N-Nb<sub>2</sub>O<sub>5</sub> (C2/m), (001) in-plane biaxial strain of +2% | hybrid DFT (HSE06) (remark: doubtful: the result may have an error that comes from the set-up or the analysis) | longest distance from O to its first shell of neighbours 2.040 Å
C12H8O4S4 (C2221), +1.2% biaxial strain in the (001) plane | r2SCAN+D3(BJ) | longest distance from O to its first shell of neighbours 1.450 Å | strain normal to the (001) plane -0.481 %
Bi<sub>2</sub>TeO<sub>6</sub> (Aea2), (001) in-plane biaxial strain of +1.5% | DFT (r2SCAN) | longest distance from O to its first shell of neighbours 2.441 Å | strain normal to the (001) plane -0.717 %
ZrTiO4 (P2/c), -1% biaxial strain in the (010) plane | DFT (r2SCAN) | longest distance from O to its first shell of neighbours 1.943 Å | strain normal to the (010) plane 1.158 %
Bi3SbO2S4 (Cm), at 6 GPa | DFT (r2SCAN) | longest distance from O to its first shell of neighbours 2.206 Å | change in volume -14.68 %
RuY<sub>2</sub>LiO<sub>6</sub> (C2/m), under 20 GPa pressure | hybrid DFT (HSE06) | longest distance from O to its first shell of neighbours 2.165 Å | change in volume -12.77 %
C<sub>18</sub>H<sub>8</sub>N<sub>4</sub>O<sub>2</sub> (C2/m), under 4 GPa pressure | HSE06+D3 | longest distance from O to its first shell of neighbours 1.228 Å | change in volume -14.27 %
C<sub>6</sub>H<sub>7</sub>NO<sub>3</sub> (P2<sub>1</sub>/m), under 3 GPa pressure | r2SCAN+D3(BJ) | longest distance from O to its first shell of neighbours 1.447 Å | change in volume -12.83 %
Ti<sub>3</sub>PbO<sub>7</sub> (P2<sub>1</sub>/m), uniaxially strained by -2% along [100] | DFT (r2SCAN) | longest distance from O to its first shell of neighbours 2.242 Å | mean transverse strain 0.516 %
C4H10N2O2 (Pnma), -0.8% biaxial strain in the (100) plane | HSE06+D3 | longest distance from O to its first shell of neighbours 1.261 Å | strain normal to the (100) plane 0.818 %
KRuO3 (P21/c), -0.5% biaxial strain in the (001) plane | hybrid DFT (HSE06) | longest distance from O to its first shell of neighbours 2.030 Å
C6H4Br2O2Se (Pc), at 1.5 GPa | r2SCAN+D3(BJ) | longest distance from O to its first shell of neighbours 1.445 Å | change in volume -9.078 %